DFT results

At the rev-vdW-DF2 level, 4Hb-tantalum(IV) selenide (space group #194) (-2.4% uniaxial deformation along [11-20]) shows a calculated E_gap of 0.00 eV. Measurements on unstrained TaSe2 (phase not stated) find a band gap of 0 eV (a metal, no gap). At the PBEsol level, InTe2 (space group #164) shows a calculated E_gap of 0.00 eV. At the LDA level, FeCo2Al3 (space group #139) shows a calculated E_gap of 0.00 eV. At the HSE06 level, cubic cadmium(II) sulfide (space group #216) (under uniaxial strain of +3% in the [110] direction, other dimensions fixed) shows a calculated E_gap of 1.97 eV. Measurements on unstrained CdS (sphalerite, F-43m) find a band gap of 2.42 eV (298 K). At the HSE06 level, Ni6Al5Sn (space group #65) shows a calculated E_gap of 0.00 eV. At the v2-sregTM level, Zr2CuAsP (space group #156) shows a calculated E_gap of 0.00 eV. According to PBEsol, Ba2CoAgN (space group #123) has a calculated E_gap of 0.00 eV. At the PBEsol level, ordered AgInSe1.25S0.75 (space group #1) ((001)-plane biaxial strain: +2%) (remark: doubtful: the gap is so narrow that the bands may be crossed or inverted) shows a calculated E_gap of 0.08 eV. According to SOGGA11, SrPd5Ga2 (space group #71) ((100)-plane biaxial strain: -2.4%) has a calculated E_gap of 0.00 eV. According to DD-RSH-CAM, xenon (space group #225) (starting from cubic close packing) has a calculated E_gap of 10.31 eV. Experiment gives Xe (solid, Fm-3m) a band gap of 9.33 eV. According to r2SCAN+D4, BaLa5Te8 (space group #82) has a calculated E_gap of 0.00 eV. At the HSE06 level, B4P3As (space group #160) shows a calculated E_gap of 1.77 eV.